Computed values

formula	case	method	remark	harmonic ν_max of H [cm⁻¹]	H Bader charge [e]
interstitial H in amorphous Sn-Zn-O with an Sn/Zn atomic ratio of 2/1	charge -1, H coordinated by 2 Zn (1.53 Å, 1.70 Å), nearest-neighbour O of H at 2.40 Å	r2SCAN meta-GGA	a learned potential made the glass; this method's wavenumbers just missed their lab check	1936	-0.36